a-HfO2 with an OH site density of 6.7 sites/nm², reaction O-H* + HfCl4 → O-HfCl3* + HCl at a full inhibitor layer of hexanethiol (bound by HexSH + OH* → C6H13S* + H2O; 4.2 per nm²), 1.19 nm² surface unit cell; optB88-vdW//r²SCAN+rVV10 (remark: not checked against measurements; from a constrained structure, not a true saddle; one patch of a glass that a learned potential made; the true top may be higher); transition-state energy (relative to the separated reactants) 0.45 eV; activation barrier (from the adsorbed state) 1.10 eV; shift of the transition-state energy by the inhibitor (inhibited less uninhibited surface, each at its best site) 1.95 eV
methylated amorphous SiO2 (a model of SiOCH), with 2.8 Si-CH3 and 1.4 OH per nm², reaction [C2H3O2]* + Ru(dmpd)2 → dmpd* + [C2H3O2]Ru(dmpd) (Ru(dmpd)2 = bis(2,4-dimethylpentadienyl)ruthenium) at a full inhibitor layer of acetic acid (bound by AcOH + OH* → C2H3O2* + H2O; 0.7 per nm²), 1.45 nm² cell; optB88-vdW//r²SCAN+rVV10 (remark: not checked against measurements; a higher saddle may lie on the way; a spectator ligand has slipped on or left its metal; from a constrained structure, not a true saddle; one patch of a glass that a learned potential made; the slab may have a lower form); transition-state energy (relative to the separated reactants) 2.71 eV; activation barrier (from the adsorbed state) 3.55 eV
NaCl-type Ga0.75Sc0.25N with Gd substituting 12.5% of the cations, no applied stress, one SQS realization with cell contents Ga30Sc12Gd6N48; r²SCAN+rVV10; effective coordination number of N 4.9; mean bond length of N 2.137 Å
gaseous GaCl2(NHtBu)⁻, doublet, anion of: (tert-butylamido)dichlorogallium; ωB97X-D3(BJ); highest Hirshfeld spin population on one Cl atom 0.11; Hirshfeld spin population on the tert-butylamido ligand 0.11
O interstitial in a TiN(001)/amorphous HfO2/TiN(001) stack with 5.2 additional O per nm², distance to the outermost electrode plane 1.8 Å, interface 2, sheet density 8.6×10¹³ cm⁻²; HSE06 (remark: one site in one model; the defect moves or rebonds away from this site; includes a wider rearrangement of the stack; not checked against measurements); formation energy at the electrode's Fermi level (against O2 molecules) -1.50 eV
polar orthorhombic (Pca21) ZrO2 with Al on 6.25% of the cation sites and compensating vacancies on 1.56% of the O sites, clamped to the polar phase's (001) plane at -3% biaxial strain, in its own lowest orientation, one quasi-random Zr30Al2O63 cell; HSE06 on r²SCAN+rVV10 geometries (remark: not checked against measurements); energy relative to the polar Pca21 film -52.5 meV per formula unit
ZrAl [Cmcm], Zr vacancy defect (Vac_Zr); r2SCAN (remark: this method missed its lab check on diffusion in compounds; its lowest form is Al vacancy plus Al on Zr's site; uses lower magnetic states in which it wasn't relaxed); migration barrier (along a) 1.70 eV; activation energy of diffusion, formation plus migration (along a, stoichiometric crystal at 300 °C) 4.65 eV; migration barrier counted from the lowest metastable state on its path (along a) 1.59 eV; migration barrier (along b) 2.34 eV; activation energy of diffusion, formation plus migration (along b, stoichiometric crystal at 300 °C) 5.30 eV; migration barrier counted from the lowest metastable state on its path (along b) 2.23 eV
α-GeSe [Pnma], S on Se's site, with the pure elements as reservoirs; rev-vdW-DF2 with HSE06 band edges (remark: not checked against measurements); formation energy with Fermi level in mid gap -0.13 eV; most stable charge with Fermi level in mid gap 0.00 e
OH on clean AlN(10-10), molecularly adsorbed at 1.08 per nm²; rev-vdW-DF2//r²SCAN+rVV10 (remark: not checked against measurements); adsorption energy (negative if bound) -3.44 eV
CoSi2 [Fm-3m], off-center O on Si's site; r2SCAN (remark: not checked against measurements); formation energy relative to that of O's most stable site (extreme Co-rich limit, where a native defect costs no energy) 1.64 eV; formation energy relative to that of O's most stable site (extreme Si-rich limit, where a native defect costs no energy) 2.84 eV; formation energy relative to that of O's most stable site (chemical potentials midway between their two extremes) 2.14 eV
Ca-Si co-doped wurtzite AlN with 25% Ca and 25% Si on the cation sites, no applied stress, one SQS realization with cell contents Al24Ca12Si12N48; HSE06 (remark: the same calculation in r2SCAN+rVV10 missed its lab check); optical permittivity perpendicular to c 4.42; optical permittivity along c 4.48
phosphosilicate glass with one P to eight Si (modelled as Si32P4O74), one He atom, at one cell's bottleneck, in a ring of 5 Si, 1 P and 6 O atoms, centred 2.12 Å from the nearest atom of the undisturbed glass, closest contact He to O 2.33 Å; r²SCAN+rVV10 (remark: the glass is a bond-switching model); length of the hop over the barrier 4.4 Å; largest net move of an atom of the glass in the hop over the barrier 0.1 Å; barrier of that single hop from its shallower side (at coarser settings) 0.26 eV; barrier of that single hop from its deeper side (at coarser settings) 0.34 eV
gaseous IrI(CO)2⁻, doublet, anion of: dicarbonyliodoiridium; ωB97X-D3(BJ); Hirshfeld charge on the Ir atom -0.15 e; Hirshfeld charge on the I atom -0.43 e; least positive Hirshfeld charge on one carbonyl ligand -0.22 e; most positive Hirshfeld charge on one carbonyl ligand -0.20 e; Hirshfeld spin population on the Ir atom 0.56; Hirshfeld spin population on the I atom 0.11
gaseous LaCp, name: (cyclopentadienyl)lanthanum; ωB97M-V//ωB97X-D3(BJ) (remark: a ground state's spin is unsure; spin-contaminated; not a one-electron transition, so may not be a spectrum's first strong band); change in the cation's energy on relaxing from the neutral's geometry -0.05 eV
cyclo-C(CH2CH3)CH2CH2CH2CH_ads at the Al/Ni-terminated NiAl(110) surface; detailed balance with unit sticking on r²SCAN+rVV10//rev-vdW-DF2 (remark: the same calculation in rev-vdW-DF2 missed its lab check on binding energies); log10 of the desorption rate constant in s⁻¹ (200 °C) 9.3; log10 of the desorption rate constant in s⁻¹ (300 °C) 10.5; log10 of the desorption rate constant in s⁻¹ (400 °C) 11.4
the reaction Rh(EtCp)(CO)2(g) + 41/2 H2O2(g) → Rh(s) + 9 CO2(g) + 25 H2O(g); rev-vdW-DF2 (remark: this method missed its lab check, putting depositions too far uphill); electronic reaction energy -63.92 eV; reaction free energy with each gas at 1 bar (200 °C) -72.16 eV; reaction free energy with each gas at 1 bar (300 °C) -73.79 eV; reaction free energy with each gas at 1 bar (400 °C) -75.38 eV